Compound; Symmetry; Case; experimental value; Functional; Remark; Result
alpha′-Ag3In(111) slab; -; 7.3 Å film; -; LDA (VWN); -; density of states within about 0.2 eV of the Fermi energy 0.465 states/eV per atom
β-MoB; Cmcm; -; -; r²SCAN; -; "density of states within about 0.2 eV of the Fermi energy 0.424 states/eV per atom; average Fermi velocity 6.075 10⁵ m/s"
Ir2NiSi6(100) slab; I4/mmm; 7.9 Å film; -; PBEsol; doubtful; density of states within about 0.2 eV of the Fermi energy 0.322 states/eV per atom
ordered PdSi0.5Ge0.5(010) slab; Pmc2_1; 6.2 Å film; -; PBE; doubtful; density of states within about 0.2 eV of the Fermi energy 0.342 states/eV per atom
TiNbGe2(010) slab; Cmmm; 4.7 Å film; -; PBE; -; density of states within about 0.2 eV of the Fermi energy 0.680 states/eV per atom
NiAs2(111) slab; Fm-3m; 16.7 Å film; -; PBEsol; -; density of states within about 0.2 eV of the Fermi energy 0.406 states/eV per atom
Co; Fm-3m; -; -; r²SCAN; doubtful; "density of states within about 0.2 eV of the Fermi energy 2.014 states/eV per atom; average Fermi velocity 3.243 10⁵ m/s"
CsCl-type MgRh(110) slab; -; 10.9 Å film; -; PW91; -; density of states within about 0.2 eV of the Fermi energy 0.772 states/eV per atom
B1 InN(001) slab; -; 4.7 Å film; -; r2SCAN+D4; -; density of states within about 0.2 eV of the Fermi energy 0.118 states/eV per atom
LiRuGa2; -; thin film exposing the (110) face, about 11 Å thick, with Ge for the outermost Ga; -; PBEsol; -; density of states within about 0.2 eV of the Fermi energy 0.544 states/eV per atom
tetragonal FeTe; P4/nmm; -; ordered moment 2.3 μB (for Fe, approximate); PBE+D3(BJ); -; "density of states within about 0.2 eV of the Fermi energy 0.627 states/eV per atom; average Fermi velocity 3.303 10⁵ m/s; degree of spin polarisation around EF 21.05 %; highest spin magnetic moment among all atomic sites 2.001 Bohr magnetons"
CoAg2Cu; Ama2; -; -; PBEsol; -; "density of states within about 0.2 eV of the Fermi energy 0.733 states/eV per atom; degree of spin polarisation around EF -57.55 %; highest spin magnetic moment among all atomic sites 1.541 Bohr magnetons"